Simulation summary

amorphous Si2N2O, one triplet O2 molecule, at one cell's lowest site, centred 3.23 Å from the nearest atom of the undisturbed glass, closest contact O to O 3.07 Å, at rest | r2SCAN+rVV10 (remark: a learned potential made the glass; the search can miss sites where the gas takes an electron or reacts) | Bader charge of the molecule: -0.03 e | share of the free molecule's spin that stays on it: 0.99 | bond length in the molecule: 1.226 Å | largest displacement of an atom of the glass: 0.01 Å | strain energy of the glass: 0.00 eV
OSG network (SiCOH) of composition Si32C16O48H32 whose bridging units are 25% CH2, one NH3 molecule, transition state with a closest contact of 1.93 Å between two H atoms, at the bottleneck of one cell, centered 1.92 Å from the nearest atom of the glass before insertion | r2SCAN+rVV10 (remark: the glass is a bond-switching model; a lower path may be missing; the top is approximate, as no saddle converged) | Bader charge of the molecule: 0.05 e | longest bond length in the molecule: 1.023 Å | largest displacement of an atom of the glass: 1.57 Å | strain energy of the glass: 1.43 eV
vitreous TiO2, one H2 molecule, most stable site in a single supercell, center 2.29 Å from the nearest unperturbed host atom, shortest guest–host distance d(H–O) = 2.23 Å, static | r2SCAN+rVV10 (remark: a learned potential made the glass) | Bader charge of the molecule: -0.02 e | bond length in the molecule: 0.744 Å | largest displacement of an atom of the glass: 0.14 Å | strain energy of the glass: 0.05 eV
H-free amorphous silicon oxycarbide with 9 at.% C (Si42C10O64 model), one H2 molecule, most stable site in a single supercell, center 3.05 Å from the nearest unperturbed host atom, shortest guest–host distance d(H–O) = 2.75 Å, static | r2SCAN+rVV10 (remark: the glass is a bond-switching model) | Bader charge of the molecule: 0.00 e | bond length in the molecule: 0.747 Å | largest displacement of an atom of the glass: 0.06 Å | strain energy of the glass: 0.00 eV
amorphous silicon oxyfluoride (SiOF) whose F atomic fraction is 7% (represented by Si36F8O68), one HF molecule, saddle point at a single cell's diffusion bottleneck, in an Si6O6 ring, centered 2.26 Å from the closest atom of the guest-free glass, closest contact d(H–O) = 1.56 Å | r2SCAN+rVV10 (remark: the glass is a bond-switching model) | Bader charge of the molecule: -0.06 e | bond length in the molecule: 0.954 Å | largest displacement of an atom of the glass: 0.33 Å | strain energy of the glass: 0.23 eV
amorphous Al3O3N, one H2 molecule, at one cell's bottleneck, in a ring of 5 Al, 2 N and 3 O atoms, centred 1.67 Å from the nearest atom of the undisturbed glass, closest contact H to O 1.71 Å, at the transition state | r2SCAN+rVV10 (remark: a learned potential made the glass; bonds of the glass change; for the intact gas, which may also react with the glass) | Bader charge of the molecule: -0.07 e | bond length in the molecule: 0.748 Å | largest displacement of an atom of the glass: 0.42 Å | strain energy of the glass: 0.71 eV
amorphous SiO2 of ordinary density, built by bond switching, one H2 molecule, at one cell's bottleneck, centred 2.53 Å from the nearest atom of the undisturbed glass, closest contact H to O 2.58 Å, at the transition state | r2SCAN+rVV10 (remark: the glass is a bond-switching model) | Bader charge of the molecule: 0.01 e | bond length in the molecule: 0.742 Å | largest displacement of an atom of the glass: 0.08 Å | strain energy of the glass: 0.02 eV
H-containing amorphous SiOCN (11 at.% H, simulated as Si40O40N18C10H14), one H2O molecule, most stable site in a single supercell, center 1.97 Å from the nearest unperturbed host atom, shortest guest–host distance d(H–O) = 1.88 Å, static | r2SCAN+rVV10 (remark: the glass is a bond-switching model; for the intact gas, which may also react with the glass) | Bader charge of the molecule: -0.02 e | longest bond length in the molecule: 0.976 Å | largest displacement of an atom of the glass: 0.26 Å | strain energy of the glass: 0.09 eV
amorphous phosphosilicate with a 1:8 phosphorus-to-silicon atom ratio (represented by Si32P4O74), one H2 molecule, transition state, bottleneck of one cell, ring atoms: 9 Si, 1 P and 10 O, center to nearest atom of unperturbed glass: 2.13 Å, shortest contact: 2.35 Å for H–O | r2SCAN+rVV10 (remark: the glass is a bond-switching model) | Bader charge of the molecule: 0.00 e | bond length in the molecule: 0.743 Å | largest displacement of an atom of the glass: 0.35 Å | strain energy of the glass: 0.14 eV
Si27C18O45H54 model of porous organosilicate glass (SiCOH) with two methyls for every three silicon atoms, one triplet O2 molecule, at the transition state in the bottleneck of one simulation cell, centered 2.79 Å from the nearest atom of the unperturbed glass, shortest contact O···H 2.81 Å | r2SCAN+rVV10 (remark: the glass is a bond-switching model; the search can miss sites where the gas takes an electron or reacts; the top is approximate, as no saddle converged) | Bader charge of the molecule: -0.01 e | share of the free molecule's spin that stays on it: 1 | bond length in the molecule: 1.224 Å | largest displacement of an atom of the glass: 0.13 Å | strain energy of the glass: 0.00 eV
hydrogenated amorphous silicon carbide (SiC:H) with 42% H (modelled as Si40C44H60), one CO2 molecule, at one cell's lowest site, centred 2.87 Å from the nearest atom of the undisturbed glass, closest contact O to H 2.44 Å, at rest | r2SCAN+rVV10 (remark: the glass is a bond-switching model; for the intact gas, which may also react with the glass) | Bader charge of the molecule: -0.03 e | longest bond length in the molecule: 1.170 Å | largest displacement of an atom of the glass: 0.19 Å | strain energy of the glass: 0.01 eV
a-SiO_x with x = 1.5 (simulation cell: Si44O66), one H2 molecule, most stable site in a single supercell, center 3.02 Å from the nearest unperturbed host atom, shortest guest–host distance d(H–O) = 2.67 Å, static | r2SCAN+rVV10 (remark: the glass is a bond-switching model) | Bader charge of the molecule: 0.00 e | bond length in the molecule: 0.747 Å | largest displacement of an atom of the glass: 0.02 Å | strain energy of the glass: 0.00 eV
vitreous Al2SiO5, one N2 molecule, most stable site in a single supercell, center 2.39 Å from the nearest unperturbed host atom, shortest guest–host distance d(N–Al) = 2.24 Å, static | r2SCAN+rVV10 (remark: a learned potential made the glass; bonds of the glass change) | Bader charge of the molecule: -0.07 e | bond length in the molecule: 1.112 Å | largest displacement of an atom of the glass: 0.35 Å | strain energy of the glass: 0.25 eV
Si46N32C26H28 model of a-SiCN:H at 21 at% H, one NH3 molecule, most stable site in a single supercell, center 0.4 Å from the nearest unperturbed host atom, shortest guest–host distance d(N–Si) = 1.86 Å, static | r2SCAN+rVV10 (remark: the glass is a bond-switching model; bonds of the glass change; for the intact gas, which may also react with the glass; counted from a lower form of the glass) | Bader charge of the molecule: -0.02 e | longest bond length in the molecule: 1.041 Å | largest displacement of an atom of the glass: 3.17 Å | strain energy of the glass: 0.64 eV
organosilicate glass (SiCOH) with one methyl group to each Si (modelled as Si22C22O33H66), one H2O molecule, at one cell's bottleneck, centred 1.62 Å from the nearest atom of the undisturbed glass, closest contact H to O 1.94 Å, at the transition state | r2SCAN+rVV10 (remark: the glass is a bond-switching model) | Bader charge of the molecule: -0.02 e | longest bond length in the molecule: 0.975 Å | largest displacement of an atom of the glass: 0.80 Å | strain energy of the glass: 0.18 eV
amorphous hydrogenated carbon (a-C:H) containing 36 at.% hydrogen (C96H54 model), one NO molecule, most stable site in a single supercell, center 2.64 Å from the nearest unperturbed host atom, shortest guest–host distance d(N–H) = 2.37 Å, static | r2SCAN+rVV10 (remark: the glass is a bond-switching model; the search can miss sites where the gas takes an electron or reacts) | Bader charge of the molecule: -0.07 e | share of the free molecule's spin that stays on it: 1 | bond length in the molecule: 1.171 Å | largest displacement of an atom of the glass: 0.01 Å | strain energy of the glass: 0.00 eV
vitreous Si3N4, one H2 molecule, saddle point at a single cell's diffusion bottleneck, in an Si4N4 ring, centered 1.65 Å from the closest atom of the guest-free glass, closest contact d(H–N) = 1.89 Å | r2SCAN+rVV10 (remark: a learned potential made the glass; for the intact gas, which may also react with the glass) | Bader charge of the molecule: -0.09 e | bond length in the molecule: 0.747 Å | largest displacement of an atom of the glass: 0.36 Å | strain energy of the glass: 0.62 eV
amorphous hydrogenated silicon with 10 at.% hydrogen content (simulated as H12Si108), one CH4 molecule, at one cell's bottleneck, in a ring of 9 Si atoms, centred 1.64 Å from the nearest atom of the undisturbed glass, closest contact H to H 1.96 Å, at the transition state | r2SCAN+rVV10 (remark: a learned potential made the glass; bonds of the glass change; a lower path may be missing) | Bader charge of the molecule: -0.11 e | longest bond length in the molecule: 1.087 Å | largest displacement of an atom of the glass: 1.82 Å | strain energy of the glass: 4.15 eV
borophosphosilicate glass with three B and two P to 14 Si (modelled as Si28B6P4O75), one CO molecule, at one cell's bottleneck, in a ring of 5 Si, 1 B, 1 P and 7 O atoms, centred 2.26 Å from the nearest atom of the undisturbed glass, closest contact C to B 2.58 Å, at the transition state | r2SCAN+rVV10 (remark: the glass is a bond-switching model) | Bader charge of the molecule: -0.01 e | bond length in the molecule: 1.139 Å | largest displacement of an atom of the glass: 0.46 Å | strain energy of the glass: 0.31 eV
vitreous Si4O5N2, one triplet O2 molecule, at one cell's bottleneck, in a ring of 6 Si, 3 N and 3 O atoms, centred 1.85 Å from the nearest atom of the undisturbed glass, closest contact O to O 2.47 Å, at the transition state | r2SCAN+rVV10 (remark: a learned potential made the glass; the search can miss sites where the gas takes an electron or reacts) | Bader charge of the molecule: -0.09 e | share of the free molecule's spin that stays on it: 0.96 | bond length in the molecule: 1.225 Å | largest displacement of an atom of the glass: 0.62 Å | strain energy of the glass: 0.41 eV
organosilicate glass (SiCOH) with one methyl group to three Si (modelled as Si30C10O55H30), one H2 molecule, at one cell's lowest site, centred 2.97 Å from the nearest atom of the undisturbed glass, closest contact H to O 2.78 Å, at rest | r2SCAN+rVV10 (remark: the glass is a bond-switching model) | Bader charge of the molecule: 0.00 e | bond length in the molecule: 0.746 Å | largest displacement of an atom of the glass: 0.08 Å | strain energy of the glass: 0.00 eV
Si36N22C28H54 model of a-SiCN:H at 39 at% H, one N2 molecule, at the transition state in the bottleneck of one simulation cell, centered 2.04 Å from the nearest atom of the unperturbed glass, shortest contact N···H 2.09 Å | r2SCAN+rVV10 (remark: the glass is a bond-switching model; the top is approximate, as no saddle converged) | Bader charge of the molecule: -0.05 e | bond length in the molecule: 1.113 Å | largest displacement of an atom of the glass: 0.55 Å | strain energy of the glass: 0.19 eV
vitreous Y2O3, one H2O molecule, most stable site in a single supercell, center 2.11 Å from the nearest unperturbed host atom, shortest guest–host distance d(H–O) = 1.58 Å, static | r2SCAN+rVV10 (remark: a learned potential made the glass; bonds of the glass change; for the intact gas, which may also react with the glass) | Bader charge of the molecule: -0.09 e | longest bond length in the molecule: 1.011 Å | largest displacement of an atom of the glass: 0.96 Å | strain energy of the glass: 0.61 eV | strain energy that stays once the gas is removed: 0.06 eV
amorphous HfO2, one N2 molecule, at one cell's lowest site, centred 2.18 Å from the nearest atom of the undisturbed glass, closest contact N to O 2.34 Å, at rest | r2SCAN+rVV10 (remark: a learned potential made the glass; for the intact gas, which may also react with the glass) | Bader charge of the molecule: -0.15 e | bond length in the molecule: 1.116 Å | largest displacement of an atom of the glass: 0.35 Å | strain energy of the glass: 0.49 eV